a-HfO2 with a surface OH coverage of 6.7 per nm², reaction [C6H5N]H* + ZnEt2 → [C6H5N]ZnEt* + C2H6 (ZnEt2 = diethylzinc) at a full inhibitor layer of aniline (bound by aniline + OH* → C6H6N* + H2O; 4.2 per nm²), cell footprint 1.19 nm² / r²SCAN+rVV10 (remark: one patch of a glass that a learned potential made) / QTAIM charge of the reacting N atom at the transition state -1.42 e / QTAIM charge of the reacting H atom at the transition state 0.32 e / QTAIM charge of the reacting Zn atom at the transition state 0.93 e / QTAIM charge of the reacting C atom at the transition state -0.40 e